First-principles data

1. Pt2NiK2S4 (Fmmm): r2SCAN+rVV10 V/N 22 Å3/atom
2. ordered LiIn0.5Ga0.5Sn (P-4m2): r2SCAN meta-GGA V/N 24 Å3/atom
3. ZnMg2LaN3 (P63/mmc): r2SCAN meta-GGA V/N 14 Å3/atom
4. TiCs2Te3O12 (R-3m): r2SCAN meta-GGA V/N 15 Å3/atom
5. Ru2SrAs2 (I4/mmm): r2SCAN meta-GGA V/N 20 Å3/atom
6. Ga5Sr3 (P-62m): r2SCAN meta-GGA V/N 26 Å3/atom
7. Pd2LiF6 (P42nm): r2SCAN meta-GGA V/N 13 Å3/atom
8. Pt2GaBr7 (C2/m): r2SCAN+rVV10 V/N 31 Å3/atom
9. Ta2Hf2Co2O11 (P-1): DFT (PBE) V/N 13 Å3/atom
10. Al2CdSeS3 (R-3m): r2SCAN meta-GGA V/N 20 Å3/atom
11. Ni5P (Cmcm): DFT (PBE) V/N 11 Å3/atom
12. Ni2MnHf (Fm-3m): r2SCAN meta-GGA V/N 14 Å3/atom